DFT results

[r2SCAN] GaAu4Ca2Ge3 in P-4m2, lattice fixed to that of Ba2Au4GaGe3: density of states within about 0.2 eV of the Fermi level = 0.440 states/eV per atom
[r2SCAN] InTl2Br4Cl in I4mm: volume = 36.3 Å³/atom
[r2SCAN+SOC] Nb3AlN2 in P63/mmc, -3% biaxial strain in the (0001) plane, other dimensions held: density of states within about 0.4 eV of the Fermi level = 0.595 states/eV per atom, energy relative to the unstrained cell = 33.81 meV/atom, mean in-plane stress, positive in tension = -11.28 GPa
[r2SCAN] In2Al3NP4 in R3m: volume = 20.3 Å³/atom
[LDA] CrB-type ScSi in Cmcm, at a pressure of 4 GPa: calculated band gap = 0.00 eV; vs observed: ScSi (Cmcm) at ambient pressure: band gap 0 eV (metallic, no gap)
[PBEsol] WV3Ta2 in R-3m, -1% equibiaxial strain in (11-20) (remark: doubtful: the average over energy may be far from the value at the Fermi level itself, and can even change the other way): density of states within about 0.2 eV of the Fermi level = 0.572 states/eV per atom
[MACE-MPA-0 (machine-learned potential)] Pt5Ru in C2/m, at a pressure of 16 GPa: shear modulus (Hill average) = 114.0 GPa, Young's modulus (Hill average) = 308.5 GPa, Poisson's ratio (Hill average) = 0.353, longitudinal speed of sound in a polycrystal = 4.946 km/s, transverse speed of sound in a polycrystal = 2.359 km/s, elastic Debye temperature = 323.7 K
[PBEsol] Cs2NaAlI6 in P-3m1: mean electron effective mass = 0.47 m_e